Computed values

With transition-state theory with Eckart tunneling on ωB97M-V//ωB97X-D3(BJ), we obtain for the gas-phase reaction CH3C(O)OH + Si(OCH3)(OSiH3)3 → CH3OH + Si(OSiH3)3(OC(O)(CH3)) (second reactant: a molecular model of a methoxy group; surface modeled: silica) (remark: not checked against measurements) a log10 k$_{HPL}$ at 100 °C (k in cm³/molecule/s) of -21.3, a log10 k$_{HPL}$ at 200 °C (k in cm³/molecule/s) of -20.5, a log10 k$_{HPL}$ at 300 °C (k in cm³/molecule/s) of -19.9 and a log10 k$_{HPL}$ at 400 °C (k in cm³/molecule/s) of -19.5. With transition-state theory with Eckart tunneling on ωB97M-V//ωB97X-D3(BJ), we obtain for the bimolecular gas-phase exchange SiCl(CH$_{3}$)$_{3}$ + Zn(C$_{2}$H$_{5}$)$_{2}$ → Si(CH$_{2}$CH$_{3}$)(CH$_{3}$)$_{3}$ + Zn(C$_{2}$H$_{5}$)Cl (remark: not checked against measurements) a log10 k$_{HPL}$ at 100 °C (k in cm³/molecule/s) of -34.1, a log10 k$_{HPL}$ at 200 °C (k in cm³/molecule/s) of -30.2, a log10 k$_{HPL}$ at 300 °C (k in cm³/molecule/s) of -27.7 and a log10 k$_{HPL}$ at 400 °C (k in cm³/molecule/s) of -25.9. Calculations on the reaction AlH(CH$_{3}$)$_{2}$(g) + SiH$_{4}$(g) → Al(SiH$_{3}$)(CH$_{3}$)$_{2}$(g) + H$_{2}$(g) with transition-state theory with Eckart tunneling on CCSD(T)//ωB97X-D3(BJ) (remark: not checked against measurements) yield a log10 k$_{HPL}$ at 100 °C (k in cm³/molecule/s) of -28.8, a log10 k$_{HPL}$ at 200 °C (k in cm³/molecule/s) of -25.5, a log10 k$_{HPL}$ at 300 °C (k in cm³/molecule/s) of -23.3 and a log10 k$_{HPL}$ at 400 °C (k in cm³/molecule/s) of -21.7. Calculations on the gas-phase oxidative addition MoCp2 + Si2H6 → Mo(SiH3)2Cp2 with transition-state theory with Eckart tunneling on r²SCAN-D4//ωB97X-D3(BJ) (remark: the same calculation in ωB97M-V missed its lab check on rates; needs a change of spin, so may be far slower; may be far slower at low pressure; a path in another spin may be far faster) yield a log10 of the triplet-channel high-pressure limiting rate coefficient in cm³ molecule⁻¹ s⁻¹ at 100 °C of -19.9, a log10 of the triplet-channel high-pressure limiting rate coefficient in cm³ molecule⁻¹ s⁻¹ at 200 °C of -18.8, a log10 of the triplet-channel high-pressure limiting rate coefficient in cm³ molecule⁻¹ s⁻¹ at 300 °C of -18.0 and a log10 of the triplet-channel high-pressure limiting rate coefficient in cm³ molecule⁻¹ s⁻¹ at 400 °C of -17.4. With transition-state theory with Eckart tunneling on PW6B95-D3(BJ)//ωB97X-D3(BJ), we obtain for the gas-phase silylation NbF5 + SiHCl3 → Nb(SiCl3)F4 + HF (remark: not checked against measurements) a log10 k$_{HPL}$ at 100 °C (k in cm³/molecule/s) of -37.6, a log10 k$_{HPL}$ at 200 °C (k in cm³/molecule/s) of -32.8, a log10 k$_{HPL}$ at 300 °C (k in cm³/molecule/s) of -29.6 and a log10 k$_{HPL}$ at 400 °C (k in cm³/molecule/s) of -27.3. With transition-state theory with Eckart tunneling on ωB97M-V//ωB97X-D3(BJ), we obtain for the gas-phase reaction SiCl3(CH2CH2CH3) + Si(OCH3)(OSiH3)3 → Si(OSiH3)3(OSiCl2(CH2CH2CH3)) + CH3Cl (second reactant: a molecular model of a methoxy group; surface modeled: silica) (remark: not checked against measurements) a log10 k$_{HPL}$ at 100 °C (k in cm³/molecule/s) of -49.5, a log10 k$_{HPL}$ at 200 °C (k in cm³/molecule/s) of -42.7, a log10 k$_{HPL}$ at 300 °C (k in cm³/molecule/s) of -38.2 and a log10 k$_{HPL}$ at 400 °C (k in cm³/molecule/s) of -35.0. With transition-state theory with Eckart tunneling on ωB97M-V//ωB97X-D3(BJ), we obtain for the gas-phase abstraction reaction of H atoms with Pt(CH$_{3}$)$_{2}$(CO)$_{2}$ to give Pt(CH$_{2}$)(CH$_{3}$)(CO)$_{2}$ and H$_{2}$ (remark: not checked against measurements) a log10 k$_{HPL}$ at 100 °C (k in cm³/molecule/s) of -14.7, a log10 k$_{HPL}$ at 200 °C (k in cm³/molecule/s) of -13.9, a log10 k$_{HPL}$ at 300 °C (k in cm³/molecule/s) of -13.4 and a log10 k$_{HPL}$ at 400 °C (k in cm³/molecule/s) of -13.0. Calculations on the gas-phase reaction WCl5 + Si(OOH)(OSiH3)3 → W(OOSi(OSiH3)3)Cl4 + HCl (second reactant: a molecular model of a hydroperoxide; surface modeled: silica) with transition-state theory with Eckart tunneling on ωB97M-V//ωB97X-D3(BJ) (remark: not checked against measurements; strong spin-orbit coupling is left out) yield a log10 k$_{HPL}$ at 100 °C (k in cm³/molecule/s) of -17.2, a log10 k$_{HPL}$ at 200 °C (k in cm³/molecule/s) of -17.1, a log10 k$_{HPL}$ at 300 °C (k in cm³/molecule/s) of -16.9 and a log10 k$_{HPL}$ at 400 °C (k in cm³/molecule/s) of -16.8. Calculations on the gas-phase abstraction Ir(acac)(cod) + OH → Ir(cyclo[CH2CH2CHCHCH2CHCHCH])(acac) + H2O (acac: acetylacetonate, cod: 1,5-cyclooctadiene) with transition-state theory with Eckart tunneling on PW6B95-D3(BJ)//ωB97X-D3(BJ) (remark: not checked against measurements; overstated, as the saddle lies below the reactants) yield a log10 k$_{HPL}$ at 100 °C (k in cm³/molecule/s) of -10.0, a log10 k$_{HPL}$ at 200 °C (k in cm³/molecule/s) of -10.5, a log10 k$_{HPL}$ at 300 °C (k in cm³/molecule/s) of -10.9 and a log10 k$_{HPL}$ at 400 °C (k in cm³/molecule/s) of -11.1. Calculations on the gas-phase ligand exchange Si(CH3)3(N(CH3)2) + Si2H6 → SiH(CH3)2(N(CH3)2) + CH3SiH2SiH3 with transition-state theory with Eckart tunneling on ωB97M-V//ωB97X-D3(BJ) (remark: not checked against measurements) yield a log10 k$_{HPL}$ at 100 °C (k in cm³/molecule/s) of -54.7, a log10 k$_{HPL}$ at 200 °C (k in cm³/molecule/s) of -46.5, a log10 k$_{HPL}$ at 300 °C (k in cm³/molecule/s) of -41.2 and a log10 k$_{HPL}$ at 400 °C (k in cm³/molecule/s) of -37.4. Calculations on the gas-phase reaction Hf(CH3O)3Cp + HOSiH2OSiH2OH → Hf(OSiH2OSiH2OH)(CH3O)3 + CpH (path: direct proton transfer from the second OH; second reactant: a molecular model of a pair of neighbouring silanols; surface modeled: silica) with transition-state theory with Eckart tunneling on r²SCAN-D4//ωB97X-D3(BJ) (remark: not checked against measurements) yield a log10 k$_{HPL}$ at 100 °C (k in cm³/molecule/s) of -15.5, a log10 k$_{HPL}$ at 200 °C (k in cm³/molecule/s) of -16.0, a log10 k$_{HPL}$ at 300 °C (k in cm³/molecule/s) of -16.3 and a log10 k$_{HPL}$ at 400 °C (k in cm³/molecule/s) of -16.4. With transition-state theory with Eckart tunneling on PBE0-D3(BJ)//ωB97X-D3(BJ), we obtain for the addition reaction WOCl4 + H2O → W(OH)2Cl4 in the gas phase (remark: not checked against measurements; may be far slower at low pressure) a log10 k$_{HPL}$ at 100 °C (k in cm³/molecule/s) of -24.4, a log10 k$_{HPL}$ at 200 °C (k in cm³/molecule/s) of -22.2, a log10 k$_{HPL}$ at 300 °C (k in cm³/molecule/s) of -20.6 and a log10 k$_{HPL}$ at 400 °C (k in cm³/molecule/s) of -19.5.